Calculated properties

Formula	Symmetry	Functional	Result	observed
GeNb₂O₆	C2/c	r²SCAN+rVV10	theoretical density 5.24 g/cm^3; E_compound − E_competing phases 26 meV atom⁻¹; cohesive energy per atom 6.43 eV atom⁻¹	-
Pr2B5	C2/c	DFT (r2SCAN)	theoretical density 5.71 g/cm^3; E_compound − E_competing phases -6 meV atom⁻¹; total density of states (TDOS) at E_F 0.24 per eV per atom	-
AgBe₂GaSe₄ (silver beryllium gallium selenide)	I-42m	DFT (r2SCAN)	theoretical density 5.11 g/cm^3; E_compound − E_competing phases 63 meV atom⁻¹; cohesive energy per atom 3.60 eV atom⁻¹	-
Y₂GeS	I4₁/amd	DFT (r2SCAN)	theoretical density 4.99 g/cm^3; E_compound − E_competing phases -29 meV atom⁻¹; total density of states (TDOS) at E_F 0.13 per eV per atom	-
LiHg₂ intermetallic	I4/mmm	DFT (r2SCAN)	theoretical density 11.09 g/cm^3; E_compound − E_competing phases -18 meV atom⁻¹; cohesive energy per atom 1.11 eV atom⁻¹; total density of states (TDOS) at E_F 0.22 per eV per atom	-
Sc4IrIn3	P4/mmm	r²SCAN+rVV10	theoretical density 7.20 g/cm^3; E_compound − E_competing phases 8 meV atom⁻¹; cohesive energy per atom 4.73 eV atom⁻¹; total density of states (TDOS) at E_F 0.43 per eV per atom	-
ZrAg₂ intermetallic	I4/mmm	DFT (r2SCAN)	theoretical density 8.99 g/cm^3; E_compound − E_competing phases 35 meV atom⁻¹; cohesive energy per atom 3.85 eV atom⁻¹; total density of states (TDOS) at E_F 0.29 per eV per atom	-
Be₂Pb₂AsP₃	C2	r²SCAN+rVV10	theoretical density 5.85 g/cm^3; E_compound − E_competing phases 181 meV atom⁻¹; cohesive energy per atom 3.55 eV atom⁻¹	-
Ti₂Si₂O₇	C2/m	r²SCAN+U+rVV10	theoretical density 3.63 g/cm^3; E_compound − E_competing phases -5 meV atom⁻¹	-
TbCoSi₂ (terbium cobalt silicide)	Cmcm	DFT (r2SCAN)	theoretical density 7.05 g/cm^3; E_compound − E_competing phases -9 meV atom⁻¹; total density of states (TDOS) at E_F 0.44 per eV per atom	-
InGa₂Te₃ (indium gallium telluride)	C2/m	r²SCAN+rVV10	theoretical density 5.48 g/cm^3; E_compound − E_competing phases 18 meV atom⁻¹; cohesive energy per atom 3.11 eV atom⁻¹	-
Pr4SnBi2	I-42d	r²SCAN+rVV10	theoretical density 8.03 g/cm^3; E_compound − E_competing phases 18 meV atom⁻¹; total density of states (TDOS) at E_F 0.76 per eV per atom	-
LuScO₂ (lutetium scandium oxide)	R-3m	DFT (r2SCAN)	theoretical density 6.60 g/cm^3; E_compound − E_competing phases 79 meV atom⁻¹; cohesive energy per atom 6.65 eV atom⁻¹; total density of states (TDOS) at E_F 0.18 per eV per atom	-
PrPdGa intermetallic	Pnma	DFT (r2SCAN)	theoretical density 8.27 g/cm^3; E_compound − E_competing phases -31 meV atom⁻¹; total density of states (TDOS) at E_F 0.57 per eV per atom	-
InGa3Se4	P63mc	DFT (r2SCAN)	theoretical density 4.94 g/cm^3; E_compound − E_competing phases 20 meV atom⁻¹; cohesive energy per atom 3.30 eV atom⁻¹	-
γ-calcium sulphate	P6₂22	r²SCAN+rVV10	theoretical density 2.59 g/cm^3; E_compound − E_competing phases 26 meV atom⁻¹; cohesive energy per atom 5.20 eV atom⁻¹	density = 2558 kg/m³ (γ (soluble anhydrite), hexagonal, may retain under 0.05 H2O, X-ray density); CaSO4 (Cmcm): cohesive energy = 2887.8 kJ/mol (298 K, enthalpy of atomisation at 298.15 K)